r2SCAN+U predicts that the thallium manganese indium fluoride TlMnInF6 (P-31c) has a magnetic moment on the manganese atom of 4.28 μ_B.
r²SCAN gives the strontium europium vanadium oxide SrEu2V2O8 (R-3m) a magnetic moment on the europium atom of 6.59 μ_B and a magnetic moment on the vanadium atom of 0.13 μ_B.
r2SCAN+U+rVV10 predicts that the potassium cobalt chromium chloride KCo2CrCl8 (R-3) has a magnetic moment on the cobalt atom of 2.55 μ_B and a magnetic moment on the chromium atom of -2.71 μ_B.
r²SCAN gives the Cr-Rh-Pt compound CrRh6Pt (P4/mmm) a magnetic moment on the chromium atom of 2.60 μ_B and a magnetic moment on the platinum atom of -0.29 μ_B.
r²SCAN predicts that the Nb-Mn-Al compound Nb12MnAl3 (Pmmm) has a magnetic moment on the manganese atom of -3.11 μ_B.
r²SCAN gives the manganese nickel arsenide MnNi5As (P4/mmm) a magnetic moment on the manganese atom of 3.68 μ_B and a magnetic moment on the arsenic atom of -0.03 μ_B.
r²SCAN gives Sc4CP2 (Pbam) a magnetic moment on the carbon atom of -0.06 μ_B.
r²SCAN predicts that the Hf-Mn-Co compound Hf5MnCo6 (Immm) has a magnetic moment on the manganese atom of 3.82 μ_B.
r²SCAN predicts that FePd6Au (P4/mmm) has a magnetic moment on the iron atom of 3.56 μ_B.
r2SCAN+rVV10 gives OsAgCl2F6 (Cmmm) a magnetic moment on the osmium atom of 1.40 μ_B.
r2SCAN+U predicts that Tl2PbUBr8 (P-1) has a magnetic moment on the uranium atom of 1.96 μ_B.
r2SCAN+U predicts that Na2CeCO7P (P2_1/m) has a magnetic moment on the cerium atom of 0.95 μ_B.
r2SCAN+rVV10 gives Eu2SeI2 (R-3m) a magnetic moment on the europium atom of 6.87 μ_B, a magnetic moment on the selenium atom of -0.07 μ_B and a magnetic moment on the iodine atom of -0.04 μ_B.
r²SCAN gives K3PbCu2F9 (P-3m1) a magnetic moment on the copper atom of 0.75 μ_B.
r²SCAN gives SrInB2O6 (R-3) a magnetic moment on the oxygen atom of 0.11 μ_B.
r2SCAN+rVV10 predicts that the rubidium mercury uranium bromide Rb2Hg3UBr6 (C2/m) has a magnetic moment on the uranium atom of 1.95 μ_B.